Calculated properties

When an adsorbed Co monomer on the p(2×2) buckled-dimer phase of clean Si(100) is calculated with rev-vdW-DF2 (remark: the same calculation in r2SCAN+rVV10 missed its lab check on barriers; the adatom is metastable, as it's lower once it enters or rearranges the surface; it may sink or react before it hops; it lies within the top layers, so is no ordinary adatom; assumes that the spin changes freely along the path), the lowest hopping diffusion barrier is 1.063 eV. We ran ωB97M(2)//PBE0-D3(BJ) on the gas-phase reaction Se(NHtBu)2 → Se(NH2)(NHtBu) + Me2C=CH2 (remark: not checked against measurements) and found that its enthalpy of activation, ΔH‡, at T = 298 K for one step is 285.1 kJ mol⁻¹. When a Ge atom (in GeH3; bonded to 3 H, and to Si and Ti of the surface) of reacted GeH4 (split into GeH3 (on Si and Ti) and H (on Si and Ti)) on TiSi2(001) (Strukturbericht C54, clean surface) (coverage 0.64 per nm²) is calculated with PBEsol ΔSCF on r2SCAN+rVV10 geometries (remark: not checked against measurements; the thin slab distorts; the surface is metastable, as it has a lower form; a 3p hole stands in for the 3d one; other products may be lower), the Ge 3d5/2 CLS relative to Ge coordinated to 4 H in an isolated GeH4 molecule, with the pre-adsorption surface work function added is -3.23 eV. When the reaction HfCp2Me2 → C12H15Hf* + H* (by C-H scission; HfCp2Me2 = bis(cyclopentadienyl)dimethylhafnium) on clean (111) surface of platinum (1.07 nm² cell, gas at 10 Pa) is calculated with transition-state theory on rev-vdW-DF2//r2SCAN+rVV10 (remark: this method missed its lab check on sticking probabilities; a lower, reacted state exists; its electronic state is in doubt; with estimated vibrations), the activation energy of the reaction from the adsorbed state, from the local Arrhenius slope at 250 °C is 0.14 eV, the log10(k/s⁻¹) from the adsorbed state at 250 °C is 11.4, the log10 kr (reverse reaction, kr in s⁻¹) at 250 °C is 5.1 and the base-10 logarithm of the reactive sticking coefficient, 250 °C is 0.0.